DFT results

Sn4Ge4Se5Te3 (Pm), sheet, 1 layer / r²SCAN+rVV10 (remark: doubtful: the cells may differ in a second way, such as a distortion that only some of them made, so their differences needn't come from the stated change) / hole mass (harmonic mean over directions) 0.162 m_e
tetragonal Ti2Nb2CN3 (P4/mmm), neutral niobium on the titanium site (next to 6 N), simulation box of 32 atoms / DFT-LDA / density of states within about 0.4 eV of the Fermi level 0.444 states/eV per atom
orthorhombic Ti3NbNiCu3 (Pmm2) / r2SCAN meta-GGA / density 7.119 g/cm³ / mean distance to the nearest neighbour 2.556 Å / lattice constant a 3.094 Å / lattice constant b 6.204 Å / lattice constant c 5.903 Å / mean distance from Ti to its 14 nearest neighbours 2.854 Å
orthorhombic V2WSi6 (C222) / DFT-LDA / density of states within about 0.4 eV of the Fermi level 0.415 states/eV per atom
face-centered cubic Rh / r2SCAN meta-GGA / lattice constant a 3.805 Å; vs observed: a = 3.803 Å (fcc, 293 K)
tetragonal Rh4Ni3Ge(100) (I4/mmm), 3.8 Å thick film / DFT (PBEsol) / surface energy 2.29 J/m2
tetragonal ZrTa2NbN4 (P4mm), hafnium-for-zirconium substitution, 1 of 4 replaced / r²SCAN+SOC / substitution energy 0.03 eV
rhombohedral GeSb2Te4 (R3m), titanium-for-germanium substitution, 1 of 7 replaced / vdW-DF-cx / net spin moment of the cell 1.924 μB / largest spin moment on one atom 1.111 μB